First-principles data

Crystal; Space group; Case; Method; Work function [eV]; lab value
Ta2SSe3; R3m; sheet, 2 layers; PBE+D3(BJ); 5.54; -
MnP-type nickel germanide(010) slab; -; 6.9 Å film; DFT (r2SCAN); 4.67; -
L10 PdNi(110) slab; P4/mmm; 11.3 Å film; RPBE; 4.74; -
rock-salt hafnium nitride(001) slab; Fm-3m; 4.5 Å film; DFT (r2SCAN); 2.68; HfN (Fm-3m): work function = 3.7 eV